Computed values

Mg substituting for Sc at the Σ5 (210)[001] symmetric tilt grain boundary in L12 Al3Sc (substituting on the most compressed Sc site, one solute atom per 1.12 nm²) was studied in r2SCAN (remark: not checked against measurements), where its energy change on moving the solute from a substitutional site in bulk Al3Sc to the segregation site equals -0.32 eV.